{"formula": "GeO4Ti", "sg": "P-42_1m, No. 113", "case": "temperature: 300, mass of: Ge, mass: 47.9", "xc": "Boltzmann equation in r2SCAN, with Ge's mass set to 47.9", "κl,avg (300 K, BTE, r2SCAN, mass of one element modified) [W m-1 K-1]": 8.78, "maximum directional κL at 300 K from the r2SCAN phonon Boltzmann transport equation with one element's mass modified [W m-1 K-1]": 8.82, "lowest directional κL at 300 K (r2SCAN, phonon BTE, mass of one element altered) [W m-1 K-1]": 8.72, "ratio of maximum to minimum directional lattice thermal conductivity at 300 K from the Boltzmann transport equation with r2SCAN and an altered atomic mass for one element": 1.01, "orientationally averaged lattice thermal conductivity κl at 300 K with monoisotopic elements and mass substitution on one species (Peierls–Boltzmann equation, r2SCAN) [W m-1 K-1]": 8.86, "mean phonon Γ/ω at 300 K (r2SCAN BTE, atomic mass of one species altered) [%]": 3.39}
{"formula": "HSY", "sg": "P-6m2, No. 187", "case": "temperature: 300, mass of: H, mass: 19.0", "xc": "Boltzmann equation in r2SCAN, with H's mass set to 19", "κl,avg (300 K, BTE, r2SCAN, mass of one element modified) [W m-1 K-1]": 16.91, "maximum directional κL at 300 K from the r2SCAN phonon Boltzmann transport equation with one element's mass modified [W m-1 K-1]": 18.82, "lowest directional κL at 300 K (r2SCAN, phonon BTE, mass of one element altered) [W m-1 K-1]": 13.09, "ratio of maximum to minimum directional lattice thermal conductivity at 300 K from the Boltzmann transport equation with r2SCAN and an altered atomic mass for one element": 1.44, "orientationally averaged lattice thermal conductivity κl at 300 K with monoisotopic elements and mass substitution on one species (Peierls–Boltzmann equation, r2SCAN) [W m-1 K-1]": 17.23, "mean phonon Γ/ω at 300 K (r2SCAN BTE, atomic mass of one species altered) [%]": 0.50}
{"formula": "Hf2N4Zr", "sg": "C2/m, No. 12", "case": "temperature: 300, mass of: Zr, mass: 178.5", "xc": "Boltzmann equation in r2SCAN, with Zr's mass set to 178.5", "κl,avg (300 K, BTE, r2SCAN, mass of one element modified) [W m-1 K-1]": 11.43, "maximum directional κL at 300 K from the r2SCAN phonon Boltzmann transport equation with one element's mass modified [W m-1 K-1]": 16.05, "lowest directional κL at 300 K (r2SCAN, phonon BTE, mass of one element altered) [W m-1 K-1]": 8.56, "ratio of maximum to minimum directional lattice thermal conductivity at 300 K from the Boltzmann transport equation with r2SCAN and an altered atomic mass for one element": 1.88, "orientationally averaged lattice thermal conductivity κl at 300 K with monoisotopic elements and mass substitution on one species (Peierls–Boltzmann equation, r2SCAN) [W m-1 K-1]": 11.61, "mean phonon Γ/ω at 300 K (r2SCAN BTE, atomic mass of one species altered) [%]": 1.55}
{"formula": "Ga4SbP3", "sg": "Amm2", "case": "temperature: 300, mass of: Sb, mass: 74.9", "xc": "Boltzmann equation in r2SCAN+rVV10, with Sb's mass set to 74.9", "κl,avg (300 K, BTE, r2SCAN, mass of one element modified) [W m-1 K-1]": 31.22, "maximum directional κL at 300 K from the r2SCAN phonon Boltzmann transport equation with one element's mass modified [W m-1 K-1]": 35.02, "lowest directional κL at 300 K (r2SCAN, phonon BTE, mass of one element altered) [W m-1 K-1]": 28.87, "ratio of maximum to minimum directional lattice thermal conductivity at 300 K from the Boltzmann transport equation with r2SCAN and an altered atomic mass for one element": 1.21, "orientationally averaged lattice thermal conductivity κl at 300 K with monoisotopic elements and mass substitution on one species (Peierls–Boltzmann equation, r2SCAN) [W m-1 K-1]": 32.11, "mean phonon Γ/ω at 300 K (r2SCAN BTE, atomic mass of one species altered) [%]": 0.70}
{"formula": "MgSeTeZn", "sg": "R3m, No. 160", "case": "temperature: 300, mass of: Mg, mass: 114.8", "xc": "Boltzmann equation in r2SCAN+rVV10, with Mg's mass set to 114.8", "κl,avg (300 K, BTE, r2SCAN, mass of one element modified) [W m-1 K-1]": 10.25, "maximum directional κL at 300 K from the r2SCAN phonon Boltzmann transport equation with one element's mass modified [W m-1 K-1]": 11.20, "lowest directional κL at 300 K (r2SCAN, phonon BTE, mass of one element altered) [W m-1 K-1]": 8.35, "ratio of maximum to minimum directional lattice thermal conductivity at 300 K from the Boltzmann transport equation with r2SCAN and an altered atomic mass for one element": 1.34, "orientationally averaged lattice thermal conductivity κl at 300 K with monoisotopic elements and mass substitution on one species (Peierls–Boltzmann equation, r2SCAN) [W m-1 K-1]": 10.74, "mean phonon Γ/ω at 300 K (r2SCAN BTE, atomic mass of one species altered) [%]": 1.15}
{"formula": "SnTe4Zr", "sg": "Cmc2_1, No. 36", "case": "temperature: 300, mass of: Zr, mass: 300.0", "xc": "Boltzmann equation in r2SCAN+rVV10, with Zr's mass set to 300", "κl,avg (300 K, BTE, r2SCAN, mass of one element modified) [W m-1 K-1]": 2.61, "maximum directional κL at 300 K from the r2SCAN phonon Boltzmann transport equation with one element's mass modified [W m-1 K-1]": 5.25, "lowest directional κL at 300 K (r2SCAN, phonon BTE, mass of one element altered) [W m-1 K-1]": 0.77, "ratio of maximum to minimum directional lattice thermal conductivity at 300 K from the Boltzmann transport equation with r2SCAN and an altered atomic mass for one element": 6.83, "orientationally averaged lattice thermal conductivity κl at 300 K with monoisotopic elements and mass substitution on one species (Peierls–Boltzmann equation, r2SCAN) [W m-1 K-1]": 2.65, "mean phonon Γ/ω at 300 K (r2SCAN BTE, atomic mass of one species altered) [%]": 1.26}
{"formula": "BeCd4Te5", "sg": "I-4, No. 82", "case": "temperature: 300, grain: 20, mass of: Be, mass: 112.4", "xc": "Boltzmann equation in r2SCAN, with Be's mass set to 112.4", "κl,avg (300 K, BTE, r2SCAN, mass of one element modified) [W m-1 K-1]": 4.28, "maximum directional κL at 300 K from the r2SCAN phonon Boltzmann transport equation with one element's mass modified [W m-1 K-1]": 4.39, "lowest directional κL at 300 K (r2SCAN, phonon BTE, mass of one element altered) [W m-1 K-1]": 4.05, "ratio of maximum to minimum directional lattice thermal conductivity at 300 K from the Boltzmann transport equation with r2SCAN and an altered atomic mass for one element": 1.08, "orientationally averaged lattice thermal conductivity κl at 300 K with monoisotopic elements and mass substitution on one species (Peierls–Boltzmann equation, r2SCAN) [W m-1 K-1]": 4.32, "mean phonon Γ/ω at 300 K (r2SCAN BTE, atomic mass of one species altered) [%]": 1.80}
{"formula": "Cu2Se3Ti", "sg": "C2/m, No. 12", "case": "temperature: 300, mass of: Ti, mass: 178.5", "xc": "Boltzmann equation in r2SCAN, with Ti's mass set to 178.5", "κl,avg (300 K, BTE, r2SCAN, mass of one element modified) [W m-1 K-1]": 2.20, "maximum directional κL at 300 K from the r2SCAN phonon Boltzmann transport equation with one element's mass modified [W m-1 K-1]": 2.80, "lowest directional κL at 300 K (r2SCAN, phonon BTE, mass of one element altered) [W m-1 K-1]": 1.41, "ratio of maximum to minimum directional lattice thermal conductivity at 300 K from the Boltzmann transport equation with r2SCAN and an altered atomic mass for one element": 1.99, "orientationally averaged lattice thermal conductivity κl at 300 K with monoisotopic elements and mass substitution on one species (Peierls–Boltzmann equation, r2SCAN) [W m-1 K-1]": 2.21, "mean phonon Γ/ω at 300 K (r2SCAN BTE, atomic mass of one species altered) [%]": 3.66}
{"formula": "CuInS4Si", "sg": "I-4, No. 82", "case": "temperature: 300, mass of: Cu, mass: 107.9", "xc": "Boltzmann equation in r2SCAN+rVV10, with Cu's mass set to 107.9", "κl,avg (300 K, BTE, r2SCAN, mass of one element modified) [W m-1 K-1]": 5.90, "maximum directional κL at 300 K from the r2SCAN phonon Boltzmann transport equation with one element's mass modified [W m-1 K-1]": 7.12, "lowest directional κL at 300 K (r2SCAN, phonon BTE, mass of one element altered) [W m-1 K-1]": 5.29, "ratio of maximum to minimum directional lattice thermal conductivity at 300 K from the Boltzmann transport equation with r2SCAN and an altered atomic mass for one element": 1.34, "orientationally averaged lattice thermal conductivity κl at 300 K with monoisotopic elements and mass substitution on one species (Peierls–Boltzmann equation, r2SCAN) [W m-1 K-1]": 5.96, "mean phonon Γ/ω at 300 K (r2SCAN BTE, atomic mass of one species altered) [%]": 1.80}
{"formula": "AsBe2Ge2P3", "sg": "C2, No. 5", "case": "temperature: 300, mass of: As, mass: 31.0", "xc": "Boltzmann equation in r2SCAN, with As's mass set to 31", "κl,avg (300 K, BTE, r2SCAN, mass of one element modified) [W m-1 K-1]": 56.77, "maximum directional κL at 300 K from the r2SCAN phonon Boltzmann transport equation with one element's mass modified [W m-1 K-1]": 59.55, "lowest directional κL at 300 K (r2SCAN, phonon BTE, mass of one element altered) [W m-1 K-1]": 54.02, "ratio of maximum to minimum directional lattice thermal conductivity at 300 K from the Boltzmann transport equation with r2SCAN and an altered atomic mass for one element": 1.10, "orientationally averaged lattice thermal conductivity κl at 300 K with monoisotopic elements and mass substitution on one species (Peierls–Boltzmann equation, r2SCAN) [W m-1 K-1]": 68.44, "mean phonon Γ/ω at 300 K (r2SCAN BTE, atomic mass of one species altered) [%]": 0.22}
{"formula": "GaS", "sg": "R3m", "case": "temperature: 300, mass of: Ga, mass: 27.0", "xc": "Boltzmann equation in r2SCAN+D4, with Ga's mass set to 27", "κl,avg (300 K, BTE, r2SCAN, mass of one element modified) [W m-1 K-1]": 41.29, "maximum directional κL at 300 K from the r2SCAN phonon Boltzmann transport equation with one element's mass modified [W m-1 K-1]": 60.42, "lowest directional κL at 300 K (r2SCAN, phonon BTE, mass of one element altered) [W m-1 K-1]": 3.03, "ratio of maximum to minimum directional lattice thermal conductivity at 300 K from the Boltzmann transport equation with r2SCAN and an altered atomic mass for one element": 19.92, "orientationally averaged lattice thermal conductivity κl at 300 K with monoisotopic elements and mass substitution on one species (Peierls–Boltzmann equation, r2SCAN) [W m-1 K-1]": 43.14, "mean phonon Γ/ω at 300 K (r2SCAN BTE, atomic mass of one species altered) [%]": 0.54}
{"formula": "NbPd2ScSn2", "sg": "R3m, No. 160", "case": "temperature: 300, mass of: Pd, mass: 58.7", "xc": "Boltzmann equation in r2SCAN, with Pd's mass set to 58.7", "κl,avg (300 K, BTE, r2SCAN, mass of one element modified) [W m-1 K-1]": 12.56, "maximum directional κL at 300 K from the r2SCAN phonon Boltzmann transport equation with one element's mass modified [W m-1 K-1]": 13.23, "lowest directional κL at 300 K (r2SCAN, phonon BTE, mass of one element altered) [W m-1 K-1]": 11.22, "ratio of maximum to minimum directional lattice thermal conductivity at 300 K from the Boltzmann transport equation with r2SCAN and an altered atomic mass for one element": 1.18, "orientationally averaged lattice thermal conductivity κl at 300 K with monoisotopic elements and mass substitution on one species (Peierls–Boltzmann equation, r2SCAN) [W m-1 K-1]": 12.85, "mean phonon Γ/ω at 300 K (r2SCAN BTE, atomic mass of one species altered) [%]": 0.67}
{"formula": "AlH6LiMg", "sg": "P321, No. 150", "case": "temperature: 300, mass of: H, mass: 8.0", "xc": "Boltzmann equation in r2SCAN+rVV10, with H's mass set to 8", "κl,avg (300 K, BTE, r2SCAN, mass of one element modified) [W m-1 K-1]": 5.48, "maximum directional κL at 300 K from the r2SCAN phonon Boltzmann transport equation with one element's mass modified [W m-1 K-1]": 5.60, "lowest directional κL at 300 K (r2SCAN, phonon BTE, mass of one element altered) [W m-1 K-1]": 5.42, "ratio of maximum to minimum directional lattice thermal conductivity at 300 K from the Boltzmann transport equation with r2SCAN and an altered atomic mass for one element": 1.03, "orientationally averaged lattice thermal conductivity κl at 300 K with monoisotopic elements and mass substitution on one species (Peierls–Boltzmann equation, r2SCAN) [W m-1 K-1]": 5.53, "mean phonon Γ/ω at 300 K (r2SCAN BTE, atomic mass of one species altered) [%]": 1.98}
{"formula": "ScTe2", "sg": "P-3m1, No. 164", "case": "temperature: 300, mass of: Sc, mass: 200.0", "xc": "Boltzmann equation in r2SCAN+rVV10, with Sc's mass set to 200", "remark": "without scattering by electrons; metallic, and in good metals electrons carry most of the heat; the lattice part leaves out scattering by electrons, so may be too high", "κl,avg (300 K, BTE, r2SCAN, mass of one element modified) [W m-1 K-1]": 3.33, "maximum directional κL at 300 K from the r2SCAN phonon Boltzmann transport equation with one element's mass modified [W m-1 K-1]": 4.42, "lowest directional κL at 300 K (r2SCAN, phonon BTE, mass of one element altered) [W m-1 K-1]": 1.15, "ratio of maximum to minimum directional lattice thermal conductivity at 300 K from the Boltzmann transport equation with r2SCAN and an altered atomic mass for one element": 3.85, "orientationally averaged lattice thermal conductivity κl at 300 K with monoisotopic elements and mass substitution on one species (Peierls–Boltzmann equation, r2SCAN) [W m-1 K-1]": 3.35, "a-axis lattice thermal conductivity κ_lat at 300 K with mass substitution on one element (r2SCAN, phonon BTE) [W m-1 K-1]": 4.42}
{"formula": "CuIn5S4Se4", "sg": "P-42m, No. 111", "case": "temperature: 300, mass of: S, mass: 79.0", "xc": "Boltzmann equation in r2SCAN, with S's mass set to 79", "κl,avg (300 K, BTE, r2SCAN, mass of one element modified) [W m-1 K-1]": 3.39, "maximum directional κL at 300 K from the r2SCAN phonon Boltzmann transport equation with one element's mass modified [W m-1 K-1]": 3.60, "lowest directional κL at 300 K (r2SCAN, phonon BTE, mass of one element altered) [W m-1 K-1]": 2.96, "ratio of maximum to minimum directional lattice thermal conductivity at 300 K from the Boltzmann transport equation with r2SCAN and an altered atomic mass for one element": 1.22, "orientationally averaged lattice thermal conductivity κl at 300 K with monoisotopic elements and mass substitution on one species (Peierls–Boltzmann equation, r2SCAN) [W m-1 K-1]": 3.41, "mean phonon Γ/ω at 300 K (r2SCAN BTE, atomic mass of one species altered) [%]": 1.59}
{"formula": "BrCa2P", "sg": "R-3m, No. 166", "case": "temperature: 300, mass of: P, mass: 74.9", "xc": "Boltzmann equation in r2SCAN+rVV10, with P's mass set to 74.9", "κl,avg (300 K, BTE, r2SCAN, mass of one element modified) [W m-1 K-1]": 2.77, "maximum directional κL at 300 K from the r2SCAN phonon Boltzmann transport equation with one element's mass modified [W m-1 K-1]": 3.19, "lowest directional κL at 300 K (r2SCAN, phonon BTE, mass of one element altered) [W m-1 K-1]": 1.92, "ratio of maximum to minimum directional lattice thermal conductivity at 300 K from the Boltzmann transport equation with r2SCAN and an altered atomic mass for one element": 1.66, "orientationally averaged lattice thermal conductivity κl at 300 K with monoisotopic elements and mass substitution on one species (Peierls–Boltzmann equation, r2SCAN) [W m-1 K-1]": 2.79, "mean phonon Γ/ω at 300 K (r2SCAN BTE, atomic mass of one species altered) [%]": 2.28}
{"formula": "BiO2Rb", "sg": "C2/c, No. 15", "case": "temperature: 300, mass of: Rb, mass: 300.0", "xc": "Boltzmann equation in r2SCAN+rVV10, with Rb's mass set to 300", "κl,avg (300 K, BTE, r2SCAN, mass of one element modified) [W m-1 K-1]": 2.16, "maximum directional κL at 300 K from the r2SCAN phonon Boltzmann transport equation with one element's mass modified [W m-1 K-1]": 3.13, "lowest directional κL at 300 K (r2SCAN, phonon BTE, mass of one element altered) [W m-1 K-1]": 1.25, "ratio of maximum to minimum directional lattice thermal conductivity at 300 K from the Boltzmann transport equation with r2SCAN and an altered atomic mass for one element": 2.51, "orientationally averaged lattice thermal conductivity κl at 300 K with monoisotopic elements and mass substitution on one species (Peierls–Boltzmann equation, r2SCAN) [W m-1 K-1]": 2.17, "mean phonon Γ/ω at 300 K (r2SCAN BTE, atomic mass of one species altered) [%]": 3.32}
{"formula": "chalcopyrite As2SiZn", "case": "temperature: 300, grain: 20, mass of: Si, mass: 65.4", "xc": "Boltzmann equation in r2SCAN, with Si's mass set to 65.4", "κl,avg (300 K, BTE, r2SCAN, mass of one element modified) [W m-1 K-1]": 21.89, "maximum directional κL at 300 K from the r2SCAN phonon Boltzmann transport equation with one element's mass modified [W m-1 K-1]": 21.93, "lowest directional κL at 300 K (r2SCAN, phonon BTE, mass of one element altered) [W m-1 K-1]": 21.81, "ratio of maximum to minimum directional lattice thermal conductivity at 300 K from the Boltzmann transport equation with r2SCAN and an altered atomic mass for one element": 1.01, "orientationally averaged lattice thermal conductivity κl at 300 K with monoisotopic elements and mass substitution on one species (Peierls–Boltzmann equation, r2SCAN) [W m-1 K-1]": 22.42, "mean phonon Γ/ω at 300 K (r2SCAN BTE, atomic mass of one species altered) [%]": 0.55}
{"formula": "CdMg2S4Zn", "sg": "I-42m, No. 121", "case": "temperature: 300, mass of: Cd, mass: 200.6", "xc": "Boltzmann equation in r2SCAN, with Cd's mass set to 200.6", "κl,avg (300 K, BTE, r2SCAN, mass of one element modified) [W m-1 K-1]": 9.19, "maximum directional κL at 300 K from the r2SCAN phonon Boltzmann transport equation with one element's mass modified [W m-1 K-1]": 9.91, "lowest directional κL at 300 K (r2SCAN, phonon BTE, mass of one element altered) [W m-1 K-1]": 7.76, "ratio of maximum to minimum directional lattice thermal conductivity at 300 K from the Boltzmann transport equation with r2SCAN and an altered atomic mass for one element": 1.28, "orientationally averaged lattice thermal conductivity κl at 300 K with monoisotopic elements and mass substitution on one species (Peierls–Boltzmann equation, r2SCAN) [W m-1 K-1]": 9.46, "mean phonon Γ/ω at 300 K (r2SCAN BTE, atomic mass of one species altered) [%]": 1.20}
{"formula": "AlIn2N3", "sg": "Cmc2_1, No. 36", "case": "temperature: 300, mass of: In, mass: 60.0", "xc": "Boltzmann equation in r2SCAN+rVV10, with In's mass set to 60", "κl,avg (300 K, BTE, r2SCAN, mass of one element modified) [W m-1 K-1]": 62.80, "maximum directional κL at 300 K from the r2SCAN phonon Boltzmann transport equation with one element's mass modified [W m-1 K-1]": 65.87, "lowest directional κL at 300 K (r2SCAN, phonon BTE, mass of one element altered) [W m-1 K-1]": 57.44, "ratio of maximum to minimum directional lattice thermal conductivity at 300 K from the Boltzmann transport equation with r2SCAN and an altered atomic mass for one element": 1.15, "orientationally averaged lattice thermal conductivity κl at 300 K with monoisotopic elements and mass substitution on one species (Peierls–Boltzmann equation, r2SCAN) [W m-1 K-1]": 62.99, "mean phonon Γ/ω at 300 K (r2SCAN BTE, atomic mass of one species altered) [%]": 0.38}
{"formula": "LuGaO3", "sg": "P63cm", "case": "temperature: 300, mass of: Lu, mass: 69.7", "xc": "Boltzmann equation in r2SCAN, with Lu's mass set to 69.7", "κl,avg (300 K, BTE, r2SCAN, mass of one element modified) [W m-1 K-1]": 15.74, "maximum directional κL at 300 K from the r2SCAN phonon Boltzmann transport equation with one element's mass modified [W m-1 K-1]": 19.16, "lowest directional κL at 300 K (r2SCAN, phonon BTE, mass of one element altered) [W m-1 K-1]": 14.04, "ratio of maximum to minimum directional lattice thermal conductivity at 300 K from the Boltzmann transport equation with r2SCAN and an altered atomic mass for one element": 1.36, "orientationally averaged lattice thermal conductivity κl at 300 K with monoisotopic elements and mass substitution on one species (Peierls–Boltzmann equation, r2SCAN) [W m-1 K-1]": 15.97, "mean phonon Γ/ω at 300 K (r2SCAN BTE, atomic mass of one species altered) [%]": 1.87}
{"formula": "AgCdO2", "sg": "P-1, No. 2", "case": "temperature: 300, grain: 20, mass of: Ag, mass: 197.0", "xc": "Boltzmann equation in r2SCAN, with Ag's mass set to 197", "κl,avg (300 K, BTE, r2SCAN, mass of one element modified) [W m-1 K-1]": 6.11, "maximum directional κL at 300 K from the r2SCAN phonon Boltzmann transport equation with one element's mass modified [W m-1 K-1]": 8.50, "lowest directional κL at 300 K (r2SCAN, phonon BTE, mass of one element altered) [W m-1 K-1]": 4.32, "ratio of maximum to minimum directional lattice thermal conductivity at 300 K from the Boltzmann transport equation with r2SCAN and an altered atomic mass for one element": 1.97, "orientationally averaged lattice thermal conductivity κl at 300 K with monoisotopic elements and mass substitution on one species (Peierls–Boltzmann equation, r2SCAN) [W m-1 K-1]": 6.17, "mean phonon Γ/ω at 300 K (r2SCAN BTE, atomic mass of one species altered) [%]": 1.98}
{"formula": "Cu2S3SeSiZn", "sg": "Cm, No. 8", "case": "temperature: 300, mass of: Si, mass: 72.6", "xc": "Boltzmann equation in r2SCAN, with Si's mass set to 72.6", "κl,avg (300 K, BTE, r2SCAN, mass of one element modified) [W m-1 K-1]": 7.12, "maximum directional κL at 300 K from the r2SCAN phonon Boltzmann transport equation with one element's mass modified [W m-1 K-1]": 7.86, "lowest directional κL at 300 K (r2SCAN, phonon BTE, mass of one element altered) [W m-1 K-1]": 6.60, "ratio of maximum to minimum directional lattice thermal conductivity at 300 K from the Boltzmann transport equation with r2SCAN and an altered atomic mass for one element": 1.19, "orientationally averaged lattice thermal conductivity κl at 300 K with monoisotopic elements and mass substitution on one species (Peierls–Boltzmann equation, r2SCAN) [W m-1 K-1]": 7.19, "mean phonon Γ/ω at 300 K (r2SCAN BTE, atomic mass of one species altered) [%]": 2.45}
{"formula": "chalcopyrite CdP2Sn", "sg": "I-42d, No. 122", "case": "temperature: 300, mass of: Cd, mass: 24.3", "xc": "Boltzmann equation in r2SCAN+rVV10, with Cd's mass set to 24.3", "κl,avg (300 K, BTE, r2SCAN, mass of one element modified) [W m-1 K-1]": 19.12, "maximum directional κL at 300 K from the r2SCAN phonon Boltzmann transport equation with one element's mass modified [W m-1 K-1]": 19.82, "lowest directional κL at 300 K (r2SCAN, phonon BTE, mass of one element altered) [W m-1 K-1]": 18.77, "ratio of maximum to minimum directional lattice thermal conductivity at 300 K from the Boltzmann transport equation with r2SCAN and an altered atomic mass for one element": 1.06, "orientationally averaged lattice thermal conductivity κl at 300 K with monoisotopic elements and mass substitution on one species (Peierls–Boltzmann equation, r2SCAN) [W m-1 K-1]": 20.33, "mean phonon Γ/ω at 300 K (r2SCAN BTE, atomic mass of one species altered) [%]": 1.00}
{"formula": "AsCrSe3", "sg": "C2/m, No. 12", "case": "temperature: 300, mass of: As, mass: 31.0", "xc": "Boltzmann equation in r2SCAN+rVV10, with As's mass set to 31", "remark": "without scattering by spins", "κl,avg (300 K, BTE, r2SCAN, mass of one element modified) [W m-1 K-1]": 5.16, "maximum directional κL at 300 K from the r2SCAN phonon Boltzmann transport equation with one element's mass modified [W m-1 K-1]": 7.42, "lowest directional κL at 300 K (r2SCAN, phonon BTE, mass of one element altered) [W m-1 K-1]": 1.06, "ratio of maximum to minimum directional lattice thermal conductivity at 300 K from the Boltzmann transport equation with r2SCAN and an altered atomic mass for one element": 7.03, "orientationally averaged lattice thermal conductivity κl at 300 K with monoisotopic elements and mass substitution on one species (Peierls–Boltzmann equation, r2SCAN) [W m-1 K-1]": 5.23, "a-axis lattice thermal conductivity κ_lat at 300 K with mass substitution on one element (r2SCAN, phonon BTE) [W m-1 K-1]": 2.05}
{"formula": "O2RbSc", "sg": "P6_3/mmc, No. 194", "case": "temperature: 300, mass of: Sc, mass: 167.3", "xc": "Boltzmann equation in r2SCAN, with Sc's mass set to 167.3", "κl,avg (300 K, BTE, r2SCAN, mass of one element modified) [W m-1 K-1]": 9.44, "maximum directional κL at 300 K from the r2SCAN phonon Boltzmann transport equation with one element's mass modified [W m-1 K-1]": 11.18, "lowest directional κL at 300 K (r2SCAN, phonon BTE, mass of one element altered) [W m-1 K-1]": 5.97, "ratio of maximum to minimum directional lattice thermal conductivity at 300 K from the Boltzmann transport equation with r2SCAN and an altered atomic mass for one element": 1.87, "orientationally averaged lattice thermal conductivity κl at 300 K with monoisotopic elements and mass substitution on one species (Peierls–Boltzmann equation, r2SCAN) [W m-1 K-1]": 9.53, "mean phonon Γ/ω at 300 K (r2SCAN BTE, atomic mass of one species altered) [%]": 2.20}
{"formula": "Sc2Si2O7", "sg": "P21/c", "case": "temperature: 300, grain: 20, mass of: Sc, mass: 114.8", "xc": "Boltzmann equation in r2SCAN, with Sc's mass set to 114.8", "κl,avg (300 K, BTE, r2SCAN, mass of one element modified) [W m-1 K-1]": 7.07, "maximum directional κL at 300 K from the r2SCAN phonon Boltzmann transport equation with one element's mass modified [W m-1 K-1]": 8.32, "lowest directional κL at 300 K (r2SCAN, phonon BTE, mass of one element altered) [W m-1 K-1]": 6.38, "ratio of maximum to minimum directional lattice thermal conductivity at 300 K from the Boltzmann transport equation with r2SCAN and an altered atomic mass for one element": 1.30, "orientationally averaged lattice thermal conductivity κl at 300 K with monoisotopic elements and mass substitution on one species (Peierls–Boltzmann equation, r2SCAN) [W m-1 K-1]": 7.08, "mean phonon Γ/ω at 300 K (r2SCAN BTE, atomic mass of one species altered) [%]": 1.71}
{"formula": "CGaHf2", "sg": "P6_3/mmc, No. 194", "case": "temperature: 300, mass of: Ga, mass: 7.0", "xc": "Boltzmann equation in r2SCAN+rVV10, with Ga's mass set to 7", "remark": "without scattering by electrons; metallic, and in good metals electrons carry most of the heat; the lattice part leaves out scattering by electrons, so may be too high", "κl,avg (300 K, BTE, r2SCAN, mass of one element modified) [W m-1 K-1]": 34.35, "maximum directional κL at 300 K from the r2SCAN phonon Boltzmann transport equation with one element's mass modified [W m-1 K-1]": 41.87, "lowest directional κL at 300 K (r2SCAN, phonon BTE, mass of one element altered) [W m-1 K-1]": 19.29, "ratio of maximum to minimum directional lattice thermal conductivity at 300 K from the Boltzmann transport equation with r2SCAN and an altered atomic mass for one element": 2.17, "orientationally averaged lattice thermal conductivity κl at 300 K with monoisotopic elements and mass substitution on one species (Peierls–Boltzmann equation, r2SCAN) [W m-1 K-1]": 36.20, "a-axis lattice thermal conductivity κ_lat at 300 K with mass substitution on one element (r2SCAN, phonon BTE) [W m-1 K-1]": 41.87}
{"formula": "Ga2Pd", "sg": "Fm-3m, No. 225", "case": "temperature: 300, mass of: Ga, mass: 114.8", "xc": "Boltzmann equation in r2SCAN, with Ga's mass set to 114.8", "remark": "without scattering by electrons; metallic, and in good metals electrons carry most of the heat; the lattice part leaves out scattering by electrons, so may be too high", "κl,avg (300 K, BTE, r2SCAN, mass of one element modified) [W m-1 K-1]": 1.53, "maximum directional κL at 300 K from the r2SCAN phonon Boltzmann transport equation with one element's mass modified [W m-1 K-1]": 1.53, "lowest directional κL at 300 K (r2SCAN, phonon BTE, mass of one element altered) [W m-1 K-1]": 1.53, "ratio of maximum to minimum directional lattice thermal conductivity at 300 K from the Boltzmann transport equation with r2SCAN and an altered atomic mass for one element": 1.00, "orientationally averaged lattice thermal conductivity κl at 300 K with monoisotopic elements and mass substitution on one species (Peierls–Boltzmann equation, r2SCAN) [W m-1 K-1]": 1.54, "a-axis lattice thermal conductivity κ_lat at 300 K with mass substitution on one element (r2SCAN, phonon BTE) [W m-1 K-1]": 1.53}
{"formula": "BiErO6Sr2", "sg": "P2_1/c, No. 14", "case": "temperature: 300, mass of: Er, mass: 88.9", "xc": "Boltzmann equation in r2SCAN, with Er's mass set to 88.9", "κl,avg (300 K, BTE, r2SCAN, mass of one element modified) [W m-1 K-1]": 3.83, "maximum directional κL at 300 K from the r2SCAN phonon Boltzmann transport equation with one element's mass modified [W m-1 K-1]": 4.13, "lowest directional κL at 300 K (r2SCAN, phonon BTE, mass of one element altered) [W m-1 K-1]": 3.55, "ratio of maximum to minimum directional lattice thermal conductivity at 300 K from the Boltzmann transport equation with r2SCAN and an altered atomic mass for one element": 1.17, "orientationally averaged lattice thermal conductivity κl at 300 K with monoisotopic elements and mass substitution on one species (Peierls–Boltzmann equation, r2SCAN) [W m-1 K-1]": 3.83, "mean phonon Γ/ω at 300 K (r2SCAN BTE, atomic mass of one species altered) [%]": 2.80}
{"formula": "9R-BaGeO3", "sg": "R-3m, No. 166", "case": "temperature: 300, mass of: O, mass: 1.0", "xc": "Boltzmann equation in r2SCAN, with O's mass set to 1", "κl,avg (300 K, BTE, r2SCAN, mass of one element modified) [W m-1 K-1]": 8.79, "maximum directional κL at 300 K from the r2SCAN phonon Boltzmann transport equation with one element's mass modified [W m-1 K-1]": 8.80, "lowest directional κL at 300 K (r2SCAN, phonon BTE, mass of one element altered) [W m-1 K-1]": 8.77, "ratio of maximum to minimum directional lattice thermal conductivity at 300 K from the Boltzmann transport equation with r2SCAN and an altered atomic mass for one element": 1.00, "orientationally averaged lattice thermal conductivity κl at 300 K with monoisotopic elements and mass substitution on one species (Peierls–Boltzmann equation, r2SCAN) [W m-1 K-1]": 9.14, "mean phonon Γ/ω at 300 K (r2SCAN BTE, atomic mass of one species altered) [%]": 1.03}
{"formula": "Ca4MnO5", "sg": "R-3m", "case": "temperature: 300, grain: 50, mass of: Mn, mass: 40.1", "xc": "Boltzmann equation in r2SCAN, with Mn's mass set to 40.1", "remark": "without scattering by spins", "κl,avg (300 K, BTE, r2SCAN, mass of one element modified) [W m-1 K-1]": 6.44, "maximum directional κL at 300 K from the r2SCAN phonon Boltzmann transport equation with one element's mass modified [W m-1 K-1]": 7.12, "lowest directional κL at 300 K (r2SCAN, phonon BTE, mass of one element altered) [W m-1 K-1]": 5.10, "ratio of maximum to minimum directional lattice thermal conductivity at 300 K from the Boltzmann transport equation with r2SCAN and an altered atomic mass for one element": 1.39, "orientationally averaged lattice thermal conductivity κl at 300 K with monoisotopic elements and mass substitution on one species (Peierls–Boltzmann equation, r2SCAN) [W m-1 K-1]": 6.53, "a-axis lattice thermal conductivity κ_lat at 300 K with mass substitution on one element (r2SCAN, phonon BTE) [W m-1 K-1]": 7.12}